DFT results

* gas-phase reaction Al(acac)Cl2 → Al(CH3)Cl2 + CH3C(O)CHCO, acac: acetylacetonate: CCSD(T)//PBE0-D3(BJ) (remark: not checked against measurements) molar enthalpy of reaction at 298 K 361.6 kJ/mol
* gas-phase reaction SiH2(NEt2)2 → SiH3(NEt2) + EtN=CHMe: PBE0-D3(BJ) (remark: not checked against measurements) reaction enthalpy change, ΔH_rxn (298 K) 149.0 kJ/mol, ΔrS(298 K, 1 bar) 197 J/(mol K)
* gas-phase reaction PMe3 + HF → PMe2F + CH4: ωB97M-V//PBE0-D3(BJ) reaction enthalpy change, ΔH_rxn (298 K) -68.7 kJ/mol, Gibbs free energy of reaction at 298 K and 1 bar -72 kJ/mol, Gibbs free energy of reaction at 500 K and 1 bar -73 kJ/mol, Gibbs free energy of reaction at 700 K and 1 bar -74 kJ/mol
* gas-phase reaction SiHBr3 → SiBr3 + H: rev-vdW-DF2//PBE0-D3(BJ) (remark: not checked against measurements) molar enthalpy of reaction at 298 K 350.3 kJ/mol
* gas-phase oxidative addition CoCp(CO) + N2H4 → Co(NH2)2Cp(CO): PBE0-D3(BJ)//ωB97X-D3(BJ) (remark: the same calculation in ωB97M-V missed its lab check on transition metals' reaction enthalpies) enthalpy change from reactants to products at 298 K -20.5 kJ/mol
* the gas-phase reaction BH2(NHMe) → BH + MeNH2: r2SCAN-D4//PBE0-D3(BJ) (remark: not checked against measurements; the program warned about an electronic state) reaction enthalpy change, ΔH_rxn (298 K) 528.9 kJ/mol
* gas-phase reaction AlH(CH3)F → AlHF + CH3: rev-vdW-DF2//PBE0-D3(BJ) (remark: not checked against measurements) molar enthalpy of reaction at 298 K 330.2 kJ/mol
* gas-phase oxidative addition Rh(MeCp) + HI → RhH(MeCp)I: ωB97M-V//ωB97X-D3(BJ) (remark: this method missed its lab check on transition metals' reaction enthalpies) enthalpy change from reactants to products at 298 K -221.9 kJ/mol, reaction Gibbs free energy (T = 100 °C, p = 1 bar) -163.4 kJ/mol, reaction Gibbs free energy (T = 200 °C, p = 1 bar) -147.1 kJ/mol, reaction Gibbs free energy (T = 300 °C, p = 1 bar) -130.7 kJ/mol, reaction Gibbs free energy (T = 400 °C, p = 1 bar) -114.4 kJ/mol
* gas-phase reaction Mo(CO)5 + Si(OH)2(OSiH3)2 → MoH(OSi(OH)(OSiH3)2)(CO)5, second reactant: a molecular model of a geminal silanol; surface modeled: silica: r2SCAN-D4//ωB97X-D3(BJ) (remark: not checked against measurements) enthalpy change from reactants to products at 298 K -13.2 kJ/mol
* ligand-exchange pathway from MoO2F2 + BH3 to MoH(O)2F + BH2F in the gas phase: PW6B95-D3(BJ)//ωB97X-D3(BJ) (remark: not checked against measurements) enthalpy change from reactants to products at 298 K -27.8 kJ/mol
* gas-phase reaction Ru(C2H5)Cp(CO)2 + B(OH)(OSiH3)2 → Ru(OB(OSiH3)2)Cp(CO)2 + C2H6, second reactant: a molecular model of boron's hydroxyl; surface modeled: silica: ωB97M-V//ωB97X-D3(BJ) (remark: not checked against measurements) enthalpy change from reactants to products at 298 K -24.6 kJ/mol, reaction Gibbs free energy (T = 100 °C, p = 1 bar) -10.4 kJ/mol, reaction Gibbs free energy (T = 200 °C, p = 1 bar) -5.8 kJ/mol, reaction Gibbs free energy (T = 300 °C, p = 1 bar) -1.0 kJ/mol, reaction Gibbs free energy (T = 400 °C, p = 1 bar) 3.9 kJ/mol
* gas-phase reaction CoCp(CO) + C6H5OH → CoH(OC6H5)Cp(CO), second reactant: a molecular model of a phenolic hydroxyl; surface modeled: an oxidised carbon mask, or a resist: PBE0-D3(BJ)//ωB97X-D3(BJ) (remark: not checked against measurements) enthalpy change from reactants to products at 298 K 36.3 kJ/mol
* the gas-phase ligand exchange Rh(CH2CHCH2)3 + BCl3 → Rh(CH2CHCH2)2Cl + BCl2CH2CHCH2: r2SCAN-D4//ωB97X-D3(BJ) (remark: not checked against measurements) enthalpy change from reactants to products at 298 K 19.5 kJ/mol
* gas-phase oxygen transfer Rh(acac)(CO) + N2O → RhO(acac)(CO) + N2, acac: acetylacetonate: r2SCAN-D4//ωB97X-D3(BJ) (remark: the same calculation in ωB97M-V missed its lab check on transition metals' reaction enthalpies) enthalpy change from reactants to products at 298 K -145.8 kJ/mol
* abstraction reaction VOCl3 + SiH3 → VOCl2 + SiH3Cl in the gas phase: CCSD(T)//ωB97X-D3(BJ) (remark: the same calculation in ωB97M-V missed its lab check on transition metals' reaction enthalpies) enthalpy change from reactants to products at 298 K -136.8 kJ/mol
* the gas-phase ligand exchange MoOF4 + AlH(CH3)2 → MoH(O)F3 + Al(CH3)2F: ωB97M-V//ωB97X-D3(BJ) (remark: not checked against measurements) enthalpy change from reactants to products at 298 K -88.2 kJ/mol, reaction Gibbs free energy (T = 100 °C, p = 1 bar) -95.2 kJ/mol, reaction Gibbs free energy (T = 200 °C, p = 1 bar) -97.1 kJ/mol, reaction Gibbs free energy (T = 300 °C, p = 1 bar) -98.9 kJ/mol, reaction Gibbs free energy (T = 400 °C, p = 1 bar) -100.8 kJ/mol
* gas-phase reaction Zn(N(CH3)2)(C2H5) → ZnH(N(CH3)2) + C2H4: RPBE//PBE0-D3(BJ) (remark: not checked against measurements) molar enthalpy of reaction at 298 K 83.7 kJ/mol
* gas-phase protolysis Ru(C2H5)Cp(CO)2 + HCl → RuCpCl(CO)2 + C2H6: ωB97M-V//ωB97X-D3(BJ) (remark: this method missed its lab check on transition metals' reaction enthalpies) enthalpy change from reactants to products at 298 K -98.2 kJ/mol, reaction Gibbs free energy (T = 100 °C, p = 1 bar) -102.3 kJ/mol, reaction Gibbs free energy (T = 200 °C, p = 1 bar) -103.1 kJ/mol, reaction Gibbs free energy (T = 300 °C, p = 1 bar) -103.8 kJ/mol, reaction Gibbs free energy (T = 400 °C, p = 1 bar) -104.4 kJ/mol
* gas-phase reaction W(NEtMe)6 + H2O → W(NEtMe)5(OH) + HNEtMe: ωB97M(2)//PBE0-D3(BJ) (remark: not checked against measurements) reaction enthalpy change, ΔH_rxn (298 K) -38.2 kJ/mol
* gas-phase reaction Si(CH3)3(NHSi(CH3)3) + Si(NH2)(OSiH3)3 → Si(CH3)3(NHSi(OSiH3)3) + Si(CH3)3(NH2), second reactant: a molecular model of an amino group on oxide; surface modeled: silicon oxynitride: ωB97M-V//ωB97X-D3(BJ) (remark: not checked against measurements) enthalpy change from reactants to products at 298 K -6.0 kJ/mol, reaction Gibbs free energy (T = 100 °C, p = 1 bar) -2.6 kJ/mol, reaction Gibbs free energy (T = 200 °C, p = 1 bar) -1.5 kJ/mol, reaction Gibbs free energy (T = 300 °C, p = 1 bar) -0.4 kJ/mol, reaction Gibbs free energy (T = 400 °C, p = 1 bar) 0.7 kJ/mol
* the gas-phase ligand exchange SiH2I2 + AlCl3 → SiHClI2 + AlHCl2: r2SCAN-D4//ωB97X-D3(BJ) (remark: not checked against measurements) enthalpy change from reactants to products at 298 K 59.7 kJ/mol
* homogeneous gas-phase silylation step HfCl4 + SiHCl3 → Hf(SiCl3)Cl3 + HCl: CCSD(T)//ωB97X-D3(BJ) (remark: not checked against measurements) enthalpy change from reactants to products at 298 K 195.6 kJ/mol
* the gas-phase protolysis TaF5 + HCOOH → Ta(HCOO)F4 + HF: PW6B95-D3(BJ)//ωB97X-D3(BJ) (remark: the same calculation in ωB97M-V missed its lab check on transition metals' reaction enthalpies) enthalpy change from reactants to products at 298 K 0.6 kJ/mol
* gas-phase reaction Ge(iPr)Cl3 → GeHCl3 + propene: ωB97M(2)//PBE0-D3(BJ) (remark: not checked against measurements) reaction enthalpy change, ΔH_rxn (298 K) 137.8 kJ/mol